DFT results

Compound & Space group & System & Method & Remark & Result \\
\hline
gaseous AlH(NMe2)2⁻ & - & doublet, anion of: bis(dimethylamido)hydridoaluminium & ωB97X-D3(BJ) & the ion is at best metastable & net Hirshfeld charge on the Al atom 0.07 e; q_Hirshfeld(terminal H on central Al) -0.23 e; sum of Hirshfeld atomic charges within each NMe2 ligand -0.41 e; spin population (Hirshfeld) of the aluminum atom 0.73; spin population (Hirshfeld) of the terminal hydrogen attached to the central aluminum 0.06; Hirshfeld spin population summed over the atoms of each NMe2 ligand 0.10 \\
GaInZnO₄ & R3m & scandium on the indium site & DD-RSH-CAM & a further charge may be stable & lowest value of q among the stable charge states 0.00 e \\
the gas-phase reaction BiH2(OiPr) → BiH + iPrOH & - & - & PBE0-D3(BJ) & - & size of the imaginary frequency along the reaction coordinate at the transition state 1452 cm⁻¹; d(Bi-H) of the breaking bond in the transition state 1.864 Å; d(Bi-O) of the breaking bond in the transition state 2.260 Å; d_TS(O-H), forming bond 1.420 Å \\
non-crystalline AlF₃ & - & ligand transfer F* + HCl → Cl* + HF, which hands Cl to a top Al atom (originally bonded to 5 F), 1.39 nm^2 surface supercell & rev-vdW-DF2//r2SCAN+rVV10 & r2SCAN+rVV10 missed its lab check on barriers; a higher saddle may lie on the way; one site of one small amorphous model; the barrier may be largely the molecule's release from another site & barrier height measured from the adsorbed state 0.89 eV; transition state energy with respect to the separated reactants 0.19 eV; E_a,rev (from the adsorbed products) 0.05 eV; overall activation barrier including product desorption (maximum energy increase from any state to a subsequent one) 1.03 eV \\
Pbcn HfO₂ with Sn on 6.25% of cation sites and uncompensated O vacancies on 1.56% of O sites & - & cell and ions relaxed to zero stress, single Hf₃₀Sn₂O₆₃ SQS cell & r2SCAN+rVV10 & - & cell volume normalized per cation site 36.32 Å^3 \\
the reaction MoOCl4* → MoOCl3* + Cl* on Mo(321) precovered with 10.8 H per nm² & - & 1.11 nm² cell & harmonic transition-state theory on rev-vdW-DF2 & this method missed its lab check on clean surfaces' barriers; may be too fast, as any rise to the separated fragments isn't counted & log10 of the unblocked reaction probability per gas-surface encounter at 300 °C (no blocking by the layer) 0.0 \\
NbAl₃ & I4/mmm & silicon on the aluminum site, 2b sublattice of Al, Strukturbericht D0_22 & PBEsol + defect scattering theory & not checked against measurements; only the initial slope, as a whole at.% may add far less; may not be converged with the cell's size & orientationally averaged specific residual resistivity (dilute limit) 12.9 μΩ cm per at.% \\
Ru(0001) surface with a 1/4 ML p(2×2) oxygen adlayer in hcp hollow sites & - & surface Ru atom (bonded to H and 9 Ru; 1.2 Å below the adsorbate-free surface's top heavy atom) beside intact adsorbed HexSH, adsorbate coverage of 0.99 per nm² & PBEsol ΔSCF on r2SCAN+rVV10 geometries & its lab check passed, but had no case like this & binding energy E_b of the ruthenium 3d5/2 level with respect to the Fermi energy after calibration to one experimental line 279.60 eV; binding energy offset of the ruthenium 3d5/2 photoemission peak from the substrate's own peak -0.39 eV \\
added oxygen atom in amorphous Ti₃₇Al₂₇C₃₆ & - & lowest-energy site, averaged over cells & r2SCAN & a most stable site has a host atom moved to another place, and a lower one may have been missed; a learned potential made the glass & distance from O to the nearest host atom 1.83 Å; coordination number of O 3.3 \\
regular Al-O bond near the interface of Al2O3 on Al0.25Ga0.75N(0001) & - & 1.6 Å into the amorphous Al2O3 from interface 1, the Ga face, (0001), of Al0.25Ga0.75N against Al2O3, total charge 0, reaction: among the atoms of Al-O + HF, a step that breaks O-Al, Al-F, O-H and Al-F and forms O-H, O-Al, Al-F and Al-F & RPBE & one path at one site in one model; not checked against measurements & reaction energy, ΔE 2.25 eV \\
bare monoclinic HfO2(001) & - & ordered monolayer of the carboxylic acid C12H24O2 (R-COOH → RCOO* + H*, R = undecyl, H* on a surface anion) & optB88-vdW on rev-vdW-DF2 geometries & not checked against measurements; a small difference, which magnifies errors; at one density or more, includes a rearrangement of the surface & energy change per molecule added on taking the packing density from 2.53 to 3.79 per nm² (negative if energy is released) -3.6 eV \\
gas-phase dissociative electron attachment e⁻ + tBuSH → StBu⁻ + H & - & parent molecule: tert-butanethiol & ωB97M-V//ωB97X-D3(BJ) & not checked against measurements & thermochemical onset at 0 K 1.69 eV \\